| formula | symmetry | case | method | remark | result |
|---|---|---|---|---|---|
| InP | - | Ti interstitial | r2SCAN+rVV10 with HSE06 band edges | further charges may be stable | unpaired electrons (charge +3) 1; unpaired electrons (charge +2) 2; unpaired electrons (charge +1) 3 |
| Mg3TeO6 | R3 | Te self-interstitial | HSE06 | - | transition level above valence band (+4/+3) 2.37 eV; transition level below conduction band (+4/+3) 2.67 eV; transition level above valence band (+3/+2) 3.33 eV; transition level below conduction band (+3/+2) 1.71 eV |